RPBE + defect scattering theory predicts that C at a vacancy of Au near Au on Al's site in AlAu [P21/m] (replacing one 2e Al atom whose nearest neighbor is Au at 2.61 Å, cell with β = 92°) (remark: not checked against measurements; may depend on the cell's size) has a Δρ0,avg/c in the dilute limit of 33.0 μΩ cm per at.%.